Computed values

According to HSE06 on r2SCAN geometries, an O atom (bonded to 2 In and 1 Zn; 3.89 Å from the defect) at two interstitial H from a split H2 (charge 0; as one H on metal and a hydroxyl; the metals nearest to either H are In at 1.9 Å, Zn at 2.4 Å, Zn at 2.4 Å, Zn at 2.5 Å and Zn at 2.5 Å) in amorphous 2:1:2 indium-gallium-zinc oxide (remark: such values missed their lab check; a learned potential made the glass) has a C_Q (e²qQ/h) of ¹⁷O of -4.72 MHz.
According to HSE06, substitutional Ga in cubic diamond (C) (charge 0, spin 1/2, about C3v symmetry, nucleus: C with 4 C at 1.52 to 1.55 Å, 5.29 Å from the atom with the most spin, mean of 3 alike) has a smallest-magnitude principal value of the ¹³C hyperfine tensor of 1.73 MHz, an intermediate-magnitude principal value of the ¹³C hyperfine tensor of 1.81 MHz, a ¹³C hyperfine principal value Azz (largest in magnitude) of 5.47 MHz and a core polarisation term of the ¹³C isotropic HFCC of -1.12 MHz.
According to RPBE on rescaled r2SCAN geometries, a suspended 0.47 nm diameter [2-1-10]-oriented nanowire of Al3 Cu2 (No. 164) (wire stoichiometry Al3Cu2, 5 atoms in the 1D unit cell) (remark: this method missed its lab check on elements' work functions; run without spin, though it may be magnetic) has a Φ of 3.85 eV.
At the binary-encounter-Bethe (BEB) theory on G0W0 levels//ωB97X-D3(BJ) level, gaseous ZnMe(SiCl3) (name: methyl(trichlorosilyl)zinc) (remark: not checked against measurements) shows an electron-impact ionization rate constant (Maxwellian EEDF, Te = 2 eV) of 4.2e-16 m³/s, an electron-impact ionization rate constant (Maxwellian EEDF, Te = 3 eV) of 3.8e-15 m³/s, an electron-impact ionization rate constant (Maxwellian EEDF, Te = 5 eV) of 2.6e-14 m³/s and an electron-impact ionization rate constant (Maxwellian EEDF, Te = 10 eV) of 1.4e-13 m³/s.
According to rev-vdW-DF2, CH2OH on Ru(10-15) with 1.2 DMBD nm⁻² preadsorbed (1.69 nm² cell, dmbd: 2,3-dimethylbutadiene) has a minimum adsorbate–surface C–Ru distance of 2.10 Å, a minimum adsorbate–surface O–Ru distance of 2.20 Å, a carbon–hydrogen bond length in the adsorbate of 1.10 Å, a carbon–oxygen bond length in the adsorbate of 1.47 Å and an oxygen–hydrogen bond length in the adsorbate of 0.99 Å.
According to rev-vdW-DF2//r2SCAN+rVV10, the ligand transfer F* + HCOOH → HCOO* + HF, which hands HCOO to a top Hf atom (originally bonded to 6 F) on HfF4(100) surface (simulation cell with a 1.52 nm² cross-section parallel to the surface) (remark: r2SCAN+rVV10 missed its lab check on barriers) has an intrinsic activation energy (relative to the adsorbed reactant) of 1.21 eV, a TS energy relative to separated reactants of -0.24 eV and a backward barrier from the adsorbed product state of 0.56 eV.
At the PBEsol level, interstitial B at the metastable form of the coincidence interface of tetragonal MoSi2(110) with O-terminated α-quartz SiO2(0001) (one solute per 1.59 nm² of interface, lattice-matched at 9:7 surface cells with a 19° twist, mismatch strain of 4.4% and 4% taken up by SiO2) (remark: not checked against measurements; an idealized interface, with no sites tried inside the SiO2; the partner has distorted; the clean interface may be only metastable) shows a ground-state-site segregation energy from an interstitial site in bulk MoSi2 (negative if energetically favourable) of -2.05 eV.
According to HSE06, a complex of a C-for-O substitution and K in an interstitial position in α-quartz SiO2 (overall spin moment 0 μB when the defect charge is +3, 1 μB when it is +2) (remark: it has rearranged away from the named sites; the same atoms are lower as another defect; the pair isn't bound at some charges; an unsure charge correction) has a transition level ε(+3/+2) measured from the VBM of 0.93 eV and a transition level ε(+3/+2) measured down from the CBM of 6.89 eV.
According to r2SCAN with HSE06 band edges, a Pd-for-Ta substitution in LiNbO3-type LiTaO3 (remark: less sure for a partly filled d or f shell; the host's gap is unsure) has a transition level ε(-3/-4) measured from the VBM of 4.83 eV and a transition level ε(-3/-4) measured down from the CBM of 0.61 eV.
According to r²SCAN, an O atom (bonded to 1 In and 3 Zn; 3.32 Å from the defect) at interstitial H (charge +1; as a hydroxyl; nearest metals Zn at 2.4 Å, Zn at 2.5 Å, Zn at 2.7 Å, In at 2.8 Å and Zn at 3.0 Å) in amorphous In-Zn oxide (In:Zn = 1:3) (remark: not checked against measurements; a learned potential made the glass; without the cell's charged background, about 0.2 eV higher per unit of positive charge; with the core hole its sign may differ) has an O 1s binding energy shift in the initial-state approximation, relative to the O mean in the pristine film of 0.72 eV and an initial-state contribution to the O 1s binding energy shift, referenced to the same atom with no defect present of 0.27 eV.
According to HSE06, interstitial Li in tetragonal PbTiO3 (P4mm) has a shortest Li–O bond length, q = +1 of 1.92 Å.
At the rev-vdW-DF2 level, Hf(CH3)Cp2 adsorbed on Hf/N-terminated HfN(100) shows a minimum adsorbate–surface Hf–N distance of 2.34 Å, a shortest adsorbate-surface Hf-Hf bond length of 3.36 Å, a minimum adsorbate–surface C–Hf distance of 2.44 Å, a minimum adsorbate–surface H–Hf distance of 2.21 Å, a maximum Hf–C bond distance in the adsorbate of 2.62 Å and a longest carbon-carbon bond length in the adsorbate of 1.45 Å.
At the transition-state theory with Eckart tunneling on PW6B95-D3(BJ)//ωB97X-D3(BJ) level, the gas-phase ligand-exchange reaction W(CH3)6 + SiH2Cl2 → W(CH3)5Cl + SiH2ClCH3 (remark: not checked against measurements) shows a log10 rate constant (cm3 molecule-1 s-1, 100 °C, high-P limit) of -34.0, a log10 rate constant (cm3 molecule-1 s-1, 200 °C, high-P limit) of -30.3, a log10 rate constant (cm3 molecule-1 s-1, 300 °C, high-P limit) of -27.8 and a log10 rate constant (cm3 molecule-1 s-1, 400 °C, high-P limit) of -26.0.
At the LAK ΔSCF on r2SCAN geometries level, a Zn atom (with a share of the trapped electrons; neighbours O at 1.93, 2.03 and 2.07 Å; nearest metal Ga at 2.48 Å; 1.55 Å from the defect) at an O vacancy holding one H (charge -1; as H on metal; the missing O was bonded to 2 Ga and 2 Zn; nearest metals Zn at 1.6 Å, Ga at 1.8 Å, Ga at 2.1 Å, Zn at 2.2 Å and Ga at 3.2 Å) in amorphous Ga-Zn-O with Ga:Zn = 5:1 (remark: not checked against measurements; a learned potential made the glass; metals trap two of the electrons; without the cell's charged background, about 0.2 eV higher per unit of positive charge) shows an EB(Zn 2p) − ⟨EB(Zn 2p, defect-free film)⟩ of -0.51 eV.
At the RPBE level, Au3 Hf1 (No. 59) (in the setting with a < b) (remark: not checked against measurements) shows a Fermi surface area (both spin channels included) of 21.2 Å⁻², an average Fermi velocity of 6.04 ×10⁵ m/s and a density of states at the Fermi level of 0.438 states/(eV atom).
According to PBEsol on r2SCAN geometries, the recoil ejection of Ge from the surface of bare Ge(111), with adatoms and rest atoms (2×2) (topmost Ge atom kicked along the outward surface normal, bonded by 4 Ge-Ge bonds, 1.66 nm² supercell, T = 0 K) (remark: the same calculation in r2SCAN missed its lab check on differences between elements' cohesive energies) has an E_removal (neutral Ge to infinite separation, unrelaxed) of 5.32 eV.
At the r²SCAN level, an O atom (bonded to 2 Ga and 1 Zn; 3.43 Å from the defect) at an O vacancy holding two H (charge +2; as one H on metal and a hydroxyl; the missing O was bonded to 2 Ga and 1 Zn; nearest metals Zn at 1.7 Å, Ga at 1.8 Å, Ga at 3.1 Å, Ga at 3.3 Å and Ga at 3.3 Å) in amorphous Ga-Zn oxide (Ga:Zn = 2:1) (remark: not checked against measurements; a learned potential made the glass; includes a lasting rearrangement of the glass; without the cell's charged background, about 0.2 eV higher per unit of positive charge; with the core hole its sign may differ) shows an O 1s binding energy shift in the initial-state approximation, relative to the O mean in the pristine film of -0.07 eV and an initial-state contribution to the O 1s binding energy shift, referenced to the same atom with no defect present of -0.03 eV.
At the HSE06 on r2SCAN geometries level, an O atom (bonded to 2 Ga and 2 Zn; 2.70 Å from the defect) at interstitial H (charge -1; as H on metal; nearest metals Ga at 1.7 Å, Zn at 1.9 Å, Ga at 2.5 Å, Ga at 2.6 Å and Ga at 3.2 Å) in amorphous 1:4:1 indium-gallium-zinc oxide (remark: such values missed their lab check; a learned potential made the glass; usually not the lowest form at this charge) shows a C_Q (e²qQ/h) of ¹⁷O of -4.01 MHz.
At the PBEsol on r2SCAN+rVV10 geometries level, a wurtzite-phase AlN(0001) layer between two platinum (111) contacts held at the same potential (8 cation planes thick, fcc Pt strained to fit the film, single domain, with 1/3 O added for each outermost cation at its top interface) (remark: not checked against measurements; an electrode reconstructed; an interface reacted; such voltages were far off in lab checks, mostly with the wrong sign) shows a built-in voltage Vbi (top minus bottom electron barrier, D = 0) of -0.68 V.
At the r2SCAN ΔSCF on r2SCAN+rVV10 geometries level, a surface O atom (bonded to 3 Ir, and to Al of the adsorbate; 0.1 Å above the adsorbate-free surface's top heavy atom) beside intact adsorbed Al(NMe2)3 on Ir(111) with a quarter monolayer of O adsorbed at fcc hollows in a (2×2) pattern (surface coverage 0.98 nm⁻²) (remark: its lab check passed, but had no case like this) shows an O 1s binding energy (referenced to the Fermi level, calibrated to one measured line) of 530.69 eV.
At the r2SCAN ΔSCF level, a Zn atom (with a share of the trapped electrons; neighbours O at 1.95, 2.10 and 2.12 Å; nearest metal Zn at 2.51 Å; 2.79 Å from the defect) at interstitial H (charge -1; as a hydroxyl; nearest metals Zn at 2.4 Å, Zn at 2.4 Å, Zn at 2.5 Å, Ga at 2.6 Å and Zn at 2.8 Å) in amorphous Ga-Zn oxide (Ga:Zn = 1:5) (remark: not checked against measurements; a learned potential made the glass; metals trap two of the electrons, and in HSE06 such forms are almost never as stable as charge +1; without the cell's charged background, about 0.2 eV higher per unit of positive charge) shows an EB(Zn 2p) − ⟨EB(Zn 2p, defect-free film)⟩ of 0.01 eV.
According to r²SCAN, an O atom (bonded to 1 In, 1 Ga and 2 Zn; 2.65 Å from the defect) at an O vacancy (charge +2; the missing O was bonded to 3 In; nearest metals In at 2.5 Å, In at 2.6 Å, In at 3.0 Å, Zn at 3.2 Å and Zn at 3.4 Å) in amorphous In-Ga-Zn oxide (In:Ga:Zn = 3:1:2) (remark: such values missed their lab check; a learned potential made the glass; the sign means little, as η is near 1) has a C_Q (e²qQ/h) of ¹⁷O of -3.87 MHz and an electric field gradient asymmetry parameter of 0.92.
According to ωB97M-V/SMD//B3LYP-D4 with no outer waters, the exchange reaction C2H5NO2 + [Ge(C2H4NO2)(OH)4]⁻ ⇌ H2O + [Ge(C2H4NO2)2(OH)3]⁻ in aq. solution (ligand, in any protonation state: glycinate) (remark: not checked against measurements, and ωB97M-V/SMD's mean absolute error on binding constants is 9.3 log units) has a log Keq at 25 °C of 0.2 and a standard reaction Gibbs energy at 25 °C of -0.9 kJ mol⁻¹.
According to HISS, a silicon monovacancy near the interface of SiO2 with the (111) face of silicon (3.8 Å into the Si from interface 2, Si coordination 4) (remark: one site in one model; a metastable level in HSE06; the defect moves or rebonds away from this site; a nearby site is lower; a lower state of another sort isn't counted; the same calculation in HSE06 missed its lab check) has an energy of the +2/+1 charge transition level above the valence-band maximum of silicon of 1.17 eV.